First-principles data

With DFT-LDA, we obtain for BaSrF4 [P4/nmm] (+1% biaxial strain in the (001) plane, other dimensions held) a theoretical direct band gap of 6.727 eV.

Calculations on γ-copper(I) iodide [F-43m] with PBE0 yield a theoretical direct band gap of 2.908 eV. As measured, it has a band gap of 2.95 eV (sphalerite, 298 K, direct).

With DFT (PBEsol), we obtain for Y3In2Al2GaN8 [Cm] a theoretical direct band gap of 1.447 eV.

Calculations on ordered Mg0.2Hg0.8S [I-4] (+3% strain along [110], no Poisson relaxation) with r²SCAN+rVV10 yield a theoretical direct band gap of 0.433 eV.

With HSE06 hybrid DFT, we obtain for HgZnSe2 [P3m1] (-0.8% biaxial strain in the (10-10) plane) a theoretical direct band gap of 0.775 eV.

Calculations on germanium dioxide (GeO2) [I4_1/amd] with GW (G0W0 from PBEsol) yield a theoretical direct band gap of 4.600 eV. Measurements on GeO2 (rutile, P42/mnm) find a band gap of 4.6 eV.

Calculations on RbCa4AsO3 [P-6m2] (+0.8% axial strain in the [0001] direction) with HSE06@PBE yield a theoretical direct band gap of 2.411 eV.

Calculations on strontium zirconate (SrZrO3) [Pnma] (-1% axial strain in the [010] direction) with PBE0@PBE yield a theoretical direct band gap of 6.429 eV.